Calculated properties

[r²SCAN] Ti8C3N2 in C2/m, neutral C vacancy (site 1 of 2), 26-atom cell, from the pure elements: formation enthalpy = 2.70 eV
[GAM] Cs2NaMnH6 in P-3m1, neutral Cs vacancy, 30-atom cell, from the pure elements (remark: doubtful): formation enthalpy = 0.98 eV
[r²SCAN] YLu2TaO7 in #63, neutral yttrium vacancy, 44-atom cell, from the pure elements: formation enthalpy = 14.50 eV
[HSE] CaGa3Al in #107, neutral gallium antisite on the aluminum site, 25-atom cell, from the pure elements (remark: doubtful: it includes the strain energy of another functional's geometry): formation enthalpy = -0.23 eV
[GGA-PBEsol] CaMg8Al4 in C2/m, neutral Ca interstitial, 26-atom cell, from the pure elements: formation enthalpy = 1.77 eV
[r²SCAN] Cs2Li2HfSe4 in #21, neutral lithium antisite on the hafnium site, 36-atom cell, from the pure elements: formation enthalpy = 5.64 eV
[LDA] VSn3S6Se2 in Cm, neutral Cu interstitial, 24-atom cell, from the pure elements (remark: doubtful: it includes the strain energy of another functional's geometry): formation enthalpy = -0.79 eV
[HSE] Na2NiVF7 in #74, neutral fluorine vacancy (next to 1 V), 44-atom cell, from the pure elements (remark: not the ground state; doubtful: it includes the strain energy of another functional's geometry): formation enthalpy = 5.31 eV
[r²SCAN+rVV10] CrIr2Rh in Amm2, neutral Cr vacancy (site 1 of 2), 32-atom cell, from the pure elements (remark: doubtful: it includes the strain energy of another functional's geometry): formation enthalpy = 2.70 eV
[r²SCAN] defect chalcopyrite CdAl2S4 in #82, neutral cadmium vacancy, 35-atom cell, from the pure elements (remark: doubtful: it includes the strain energy of another functional's geometry): formation enthalpy = 4.48 eV
[PBEsol+D3(BJ)] InGa6Sb7 in #1, neutral gallium vacancy (site 1 of 6), 28-atom cell, from the pure elements (remark: doubtful: it includes the strain energy of another functional's geometry): formation enthalpy = 2.08 eV
[r²SCAN] In7P2As2Sb3 in #1, neutral arsenic vacancy (site 1 of 2), 28-atom cell, from the pure elements: formation enthalpy = 2.79 eV
[GGA-PBEsol] Cd3Hg3S2Te4 in #6, neutral copper interstitial defect, 24-atom cell, from the pure elements: formation enthalpy = 1.04 eV
[HSE] Cd2In2O5 in #160, neutral oxygen vacancy (site 4 of 5), 36-atom cell, from the pure elements (remark: doubtful: it includes the strain energy of another functional's geometry): formation enthalpy = 2.68 eV
[vdW-DF-cx] MoRh7 in #225, neutral carbon interstitial defect, 32-atom cell, Rh-rich (remark: doubtful: it includes the strain energy of another functional's geometry): formation enthalpy = 1.00 eV
[r²SCAN] Hf2V3Rh in R-3m, neutral Rh-on-Hf antisite, 24-atom cell, from the pure elements: formation enthalpy = 0.92 eV